Computed values

At the DD-r2SCAN level, W on Hf's site next to interstitial H in monoclinic HfO2 (P21/c) (net spin 1 μB at charge -2 and 0 μB at charge -3) (remark: such values missed their lab check) shows a vertical photoionization energy (electron release from charge -3) of 1.76 eV.